Calculated properties

* intermetallic Co₃Pt₂PdNi₂ [#47], +2.4% [001] uniaxial strain, lateral dimensions fixed: r²SCAN optical reflectivity at a wavelength of 589 nm 68.80 %, refractive index at 589 nm 2.596, imaginary part of the refractive index at 589 nm 4.511, refractive index at 193 nm 1.200, imaginary part of the refractive index at 193 nm 1.623
* ZrBiLaCaO₆ [#146]: HSE06+BSE optical reflectivity at a wavelength of 589 nm 15.40 %, refractive index at 589 nm 2.292
* Ti4SiC2N3 [R3m]: r²SCAN optical reflectivity at a wavelength of 589 nm 31.68 %, refractive index at 589 nm 1.801, imaginary part of the refractive index at 589 nm 1.643, refractive index at 193 nm 2.297, imaginary part of the refractive index at 193 nm 1.754
* ordered Ge₁.₅Si₁.₅C₂ [#44], +0.75% shear deformation between [010] and [100]: GGA-PBEsol optical reflectivity at a wavelength of 589 nm 18.95 %, refractive index at 589 nm 2.404, imaginary part of the refractive index at 589 nm 0.526, refractive index at 193 nm 2.385, imaginary part of the refractive index at 193 nm 2.800
* Ga₄PBi₃ [#215]: GGA-PBEsol optical reflectivity at a wavelength of 589 nm 43.12 %, refractive index at 589 nm 3.904, imaginary part of the refractive index at 589 nm 1.846, refractive index at 193 nm 0.757, imaginary part of the refractive index at 193 nm 2.125
* InSc₂AlO₅ (indium scandium aluminum oxide) [#156]: r2SCAN+rVV10 optical reflectivity at a wavelength of 589 nm 10.29 %, refractive index at 589 nm 1.185, imaginary part of the refractive index at 589 nm 0.714, refractive index at 193 nm 2.516, imaginary part of the refractive index at 193 nm 1.254
* graphite (C) [#194], +1.5% [11̄00] uniaxial strain: LDA optical reflectivity at a wavelength of 589 nm 28.61 %, refractive index at 589 nm 2.607, imaginary part of the refractive index at 589 nm 1.264, refractive index at 193 nm 0.919, imaginary part of the refractive index at 193 nm 0.443 [experiment: unstrained C (graphite, P63/mmc): refractive index = 2.5 (at 589 nm)]
* SrSnZnSb₂ (strontium tin zinc antimonide) [#36]: GGA-PBEsol optical reflectivity at a wavelength of 589 nm 58.24 %, refractive index at 589 nm 4.106, imaginary part of the refractive index at 589 nm 3.642, refractive index at 193 nm 0.557, imaginary part of the refractive index at 193 nm 2.086
* MgSiO₃ post-perovskite [#63], -3% biaxial strain parallel to (001): r²SCAN optical reflectivity at a wavelength of 589 nm 7.429 %, refractive index at 589 nm 1.749, imaginary part of the refractive index at 589 nm 0.000, refractive index at 193 nm 1.915, imaginary part of the refractive index at 193 nm 0.001 [experiment: unstrained MgSiO3 (phase not stated): refractive index = 1.65 (at 589 nm)]
* Cu2GeS3 [Imm2]: r²SCAN optical reflectivity at a wavelength of 589 nm 27.45 %, refractive index at 589 nm 2.881, imaginary part of the refractive index at 589 nm 0.907, refractive index at 193 nm 2.083, imaginary part of the refractive index at 193 nm 1.434
* tetragonal RuTa: r²SCAN optical reflectivity at a wavelength of 589 nm 49.28 %, refractive index at 589 nm 3.922, imaginary part of the refractive index at 589 nm 2.590, refractive index at 193 nm 1.485
* intermetallic Hf₆PtAl₂ [#189], +0.8% [11̄00] uniaxial strain: r²SCAN optical reflectivity at a wavelength of 589 nm 49.35 %, refractive index at 589 nm 3.801, imaginary part of the refractive index at 589 nm 2.640, refractive index at 193 nm 1.626, imaginary part of the refractive index at 193 nm 1.946
* intermetallic Cu₅Al₂ [#139], at p = 2.5 GPa: LAK optical reflectivity at a wavelength of 589 nm 69.78 %, refractive index at 589 nm 1.137, imaginary part of the refractive index at 589 nm 3.238, refractive index at 193 nm 1.270, imaginary part of the refractive index at 193 nm 1.952
* Au: MVS optical reflectivity at a wavelength of 589 nm 93.02 %, refractive index at 589 nm 0.208, imaginary part of the refractive index at 589 nm 3.236, refractive index at 193 nm 1.362, imaginary part of the refractive index at 193 nm 1.200 [experiment: refractive index = 0.18 (at 589 nm, 300 K)]
* CaBi2NbO6 [R3]: MVS optical reflectivity at a wavelength of 589 nm 14.67 %, refractive index at 589 nm 2.057, imaginary part of the refractive index at 589 nm 0.545, refractive index at 193 nm 2.339, imaginary part of the refractive index at 193 nm 1.607
* ScB₃N₄ [#38], Imm2 site ordering: OFR2 optical reflectivity at a wavelength of 589 nm 22.20 %, refractive index at 589 nm 2.778, imaginary part of the refractive index at 589 nm 0.100, refractive index at 193 nm 2.424